{"formula": "TiN", "sg": "Fm-3m", "case": "dissolved Al, rich limits set by the pure elements or spontaneous vacancies, ignoring other compounds", "xc": "PBEsol on r2SCAN geometries", "remark": "the same calculation in r2SCAN missed its lab check", "Ti-rich equilibrium activation enthalpy of diffusion via V_Ti, with its most stable site as the zero of energy [eV]": 6.36, "equilibrium activation energy for diffusion by the N vacancy mechanism, relative to its most stable site (Ti-rich limit) [eV]": 7.39, "equilibrium activation energy for diffusion by the Ti vacancy mechanism, relative to its most stable site (N-rich limit) [eV]": 3.82, "N-rich equilibrium activation enthalpy of diffusion via V_N, with its most stable site as the zero of energy [eV]": 15.00}
{"formula": "B2Ti", "sg": "P6/mmm, hexagonal", "case": "Ru impurity, chemical-potential range limited by precipitation of the pure elements or by vacancies forming spontaneously, without other compounds as competing phases", "xc": "r2SCAN", "remark": "this method missed its lab check; may not be converged with the cell's size; this route is in doubt", "Ti-rich equilibrium activation enthalpy of diffusion via V_Ti, with its most stable site as the zero of energy [eV]": 10.16, "equilibrium activation energy for diffusion by the Ti vacancy mechanism, relative to its most stable site (B-rich limit) [eV]": 6.79}
{"formula": "CTi", "sg": "Fm-3m, cubic", "case": "Si impurity, chemical-potential range limited by precipitation of the pure elements or by vacancies forming spontaneously, without other compounds as competing phases", "xc": "r2SCAN", "remark": "this method missed its lab check; this route is in doubt", "Ti-rich equilibrium activation enthalpy of diffusion via V_Ti, with its most stable site as the zero of energy [eV]": 9.47, "equilibrium activation energy for diffusion by the Ti vacancy mechanism, relative to its most stable site (C-rich limit) [eV]": 8.26}
{"formula": "RuTi", "sg": "Pm-3m, cubic", "case": "W impurity, chemical-potential range limited by precipitation of the pure elements or by vacancies forming spontaneously, without other compounds as competing phases", "xc": "optB86b-vdW on r2SCAN geometries", "remark": "the same calculation in r2SCAN missed its lab check", "equilibrium activation energy for diffusion by the Ti vacancy mechanism, relative to its most stable site (Ru-rich limit) [eV]": 5.31, "Ti-rich equilibrium activation enthalpy of diffusion via V_Ti, with its most stable site as the zero of energy [eV]": 8.92}
{"formula": "Ti5Si3", "sg": "P63/mcm", "case": "dissolved Pt, rich limits set by the pure elements or spontaneous vacancies, ignoring other compounds", "xc": "RPBE on r2SCAN geometries", "remark": "the same calculation in r2SCAN missed its lab check; a lower electronic state may exist; this route is in doubt", "Ti-rich equilibrium activation enthalpy of diffusion via V_Ti, with its most stable site as the zero of energy [eV]": 6.78, "equilibrium activation energy for diffusion by the Ti vacancy mechanism, relative to its most stable site (Si-rich limit) [eV]": 3.65}
{"formula": "Si2Ti", "sg": "Fddd, orthorhombic", "case": "Mo impurity, chemical-potential range limited by precipitation of the pure elements or by vacancies forming spontaneously, without other compounds as competing phases", "xc": "RPBE on r2SCAN geometries", "remark": "the same calculation in r2SCAN missed its lab check", "Ti-rich equilibrium activation enthalpy of diffusion via V_Ti, with its most stable site as the zero of energy [eV]": 8.55, "equilibrium activation energy for diffusion by the Ti vacancy mechanism, relative to its most stable site (Si-rich limit) [eV]": 7.00}
{"formula": "NTi2", "sg": "P42/mnm, tetragonal", "case": "Al impurity, chemical-potential range limited by precipitation of the pure elements or by vacancies forming spontaneously, without other compounds as competing phases", "xc": "r2SCAN", "remark": "this method missed its lab check", "Ti-rich equilibrium activation enthalpy of diffusion via V_Ti, with its most stable site as the zero of energy [eV]": 5.98, "equilibrium activation energy for diffusion by the Ti vacancy mechanism, relative to its most stable site (N-rich limit) [eV]": 3.77}